DFT results

FeZrSi (P4/nmm), using the LuFeSi cell parameters; PBEsol; elastic constant C$_{33}$ 185.7 GPa; elastic constant C$_{44}$ 58.20 GPa; Poisson's ratio (Voigt–Reuss–Hill average) 0.217; aggregate compressional wave velocity V$_P$ 5.845 km/s; S-wave velocity of the polycrystalline material 3.514 km/s; Debye temperature derived from elastic moduli 457.7 K
CaMg2Ge2 (I4/mmm); PET-OMat-S (machine-learned potential); lowest optical phonon frequency at Γ (imaginary shown as negative) 76.17 cm⁻¹
Al$_3$GaPt$_4$La$_2$ (P$\bar{4}$m2); AM05; density of electronic states g(E) within roughly 0.2 eV on either side of the Fermi level 0.781 states/eV per atom
AgBr4 (C2/m); HSE06+D3(BJ) (remark: doubtful: it includes the strain energy of another functional's geometry); enthalpy of formation -0.23 eV atom⁻¹
CSi$_5$ (R32), under biaxial strain of +1% in the (0001) plane; PBEsol0; theoretical direct gap E$_g$,dir 2.374 eV
C6H8B2Te4 (P-1); HSE06+D3; theoretical direct gap E$_g$,dir 2.409 eV
Ni$_4$Co$_3$ (I4/mmm), at p = 6 GPa; PBEsol; magnetic moment per atom 1.02 μB/atom
VCu2 (Immm); r2SCAN; S-wave velocity of the polycrystalline material 2.500 km/s; Debye temperature derived from elastic moduli 367.0 K
Al$_6$N$_3$As$_2$Sb (Cm), using the Ga$_6$N$_3$As$_2$Sb cell parameters; optB88-vdW; density of electronic states g(E) within roughly 0.4 eV on either side of the Fermi level 0.113 states/eV per atom
Pd$_2$AsTe$_3$ (P$\bar{3}$m1); r2SCAN; enthalpy of formation -0.26 eV atom⁻¹
OsO$_2$F$_4$ (P6$_1$), under biaxial strain of +1% in the (0001) plane; DD-RSH-CAM; theoretical direct gap E$_g$,dir 6.134 eV
TlHgAsSe (R3m); PBEsol; density of electronic states g(E) within roughly 0.2 eV on either side of the Fermi level 0.049 states/eV per atom
Sn2Te3 (R-3m); LDA; theoretical band gap 0.00 eV
Hg$_3$CuMg$_2$O$_6$ (C2/m); MACE-MPA-0 (machine-learned potential); lowest optical phonon frequency at Γ (imaginary shown as negative) 59.47 cm⁻¹
MoVHf$_3$C$_5$ (Cm), using the Ti$_3$VMoC$_5$ cell parameters; HSE06; theoretical band gap 0.00 eV
RuHfGe (P$\bar{6}$m2); r2SCAN; Debye temperature derived from elastic moduli 279.1 K